Calculated properties

We ran GGA-PBEsol on orthorhombic In3GaAs4 (Pmm2) and found that its maximum phonon frequency at Γ (simulation cell) is 241.7 cm^-1.
When orthorhombic Sc6InN7 (Immm) is calculated with HISS (remark: without LO-TO splitting), the highest Γ-point phonon frequency is 708 cm^-1.
When trigonal HgCd5S3Se3 (P3m1) is calculated with BEEF-vdW, the theoretical Eg^dir is 0.298 eV.
We ran r²SCAN on tetragonal Ti3Au2 (I4/mmm) and found that its enthalpy of formation is -0.34 eV per atom.
When hexagonal Mg2ZrZn6 (P6/mmm) is calculated with r²SCAN+D3(BJ)-ATM, the enthalpy of formation is -0.17 eV per atom.
When orthorhombic Rh2Sn3Pb (Fmm2) is calculated with r²SCAN, the volume per atom is 20.3 Å³/atom.
When rhombohedral In3Ga2P2Sb3 (R3m) is calculated with r²SCAN, the enthalpy of formation is -0.17 eV per atom.
When tetragonal VNi2Si2 (P4/mbm) is calculated with PET-OMat-S (machine-learned potential), the enthalpy of formation is -0.44 eV per atom.
We ran optPBE-vdW on rhombohedral AgLaO2 (R-3m) and found that its volume per atom is 19.8 Å³/atom.
We ran HISS on tetragonal Ge13C (I-4m2) and found that its volume per atom is 20.7 Å³/atom.
When rhombohedral ScZnAsO (R-3m) is calculated with r²SCAN+D3(BJ), the me* is 0.99 mₑ.
We ran r²SCAN on orthorhombic K2MgH3F (Immm) (ε_biax = -1% in the (001) plane) and found that its volume per atom is 15.3 Å³/atom.
When Ta2GeC (P63/mmc) is calculated with GGA-PBEsol, the theoretical bandgap energy is 0.00 eV.
When orthorhombic Cs2SeF2Br2Cl2 (Fmmm) is calculated with DFT-LDA, the enthalpy of formation is -1.70 eV per atom.
We ran HSE on orthorhombic Li4CuNBrCl (Imm2) and found that its maximum phonon frequency at Γ (simulation cell) is 754.2 cm^-1 and its E_mix (ref. Li4CuNBr2 and Li4CuNCl2, both Immm) is 3.710 meV/atom.
We ran GGA-PBEsol on monoclinic CdIn2GeSbAs3 (Cm) (+0.75% [010] uniaxial strain) (remark: doubtful: differences from other cells or methods may come from unequal k-meshes, smearings or other settings) and found that its softest optical mode frequency at q = 0 (negative if unstable) is 40.35 cm^-1.